Simulation summary

* Nb7Ir6 in R-3m, (10-11) surface, 4.5 Å film: v2-sregTM DOS near E<sub>F</sub> (about ±0.2 eV) 1.439 states/eV per atom
* Y<sub>3</sub>Ru<sub>2</sub>Zn in P4/mmm, (101) slab, 12.9 Å thick: WC DOS near E<sub>F</sub> (about ±0.2 eV) 0.653 states/eV per atom
* Ti2TaSi2 in P4/mbm, (101) surface, 9.0 Å film: rev-vdW-DF2 DOS near E<sub>F</sub> (about ±0.2 eV) 0.723 states/eV per atom
* CsVSe<sub>2</sub> in C2/c: vdW-DF-cx DOS near E<sub>F</sub> (about ±0.2 eV) 0.982 states/eV per atom, near-E<sub>F</sub> spin polarization 61.44 %, maximum local spin moment 1.808 μ_B
* ZrTi5 in P-62m, (10-10) surface, 17.7 Å film: r2SCAN+rVV10 DOS near E<sub>F</sub> (about ±0.2 eV) 1.124 states/eV per atom
* YZrP2 in R-3m, (10-10) surface, 11.0 Å film: r²SCAN DOS near E<sub>F</sub> (about ±0.2 eV) 0.490 states/eV per atom
* BaCu<sub>2</sub>Sb<sub>2</sub> in P4/nmm, (100) slab, 4.6 Å thick: GGA-PBEsol DOS near E<sub>F</sub> (about ±0.2 eV) 0.423 states/eV per atom
* CuAl<sub>4</sub> in R-3m, (10-11) slab, 4.9 Å thick: GGA-PBEsol (remark: doubtful) DOS near E<sub>F</sub> (about ±0.2 eV) 0.391 states/eV per atom